compound & symmetry & system & functional & lowest optical phonon at the zone centre (negative if imaginary) [cm⁻¹] \\
\hline
Cu$_4$LiY & F$\bar{4}$3m, No. 216 & - & LDA & 136.2 \\
ordered Sn$_{0.5}$Ge$_{0.5}$O$_2$ & Cmmm, No. 65 & +2.4% uniaxial strain along [010], other dimensions held & r2SCAN & 139.7 \\